Computed values

Within HSE06 hybrid DFT, the (11-20) surface plane of PdNi2Si4 (space group R-3m, No. 166) (9.1 Å slab) (remark: doubtful: it includes the strain energy of another functional's geometry) is found to have a specific surface energy of 1.52 J/m^2. Within r2SCAN meta-GGA, the (10-10) surface plane of MgYNi2Ga2 (space group P-3m1, No. 164) (7.2 Å slab) is found to have a computed E_gap of 0.00 eV. Within DFT (PBEsol), the (110) surface of MgSc3Ni2 (space group P4/mmm) (8.9 Å film) is found to have a near-Fermi-level density of states (DOS, window half-width ≈ 0.2 eV) of 0.829 states/eV per atom. As_S (next to 3 Cr and 1 In) in CuInCr4S8 (space group F-43m, No. 216) (1 of 16 replaced) was studied in DFT-LDA, where its computed occupied-unoccupied gap equals 0.000 eV.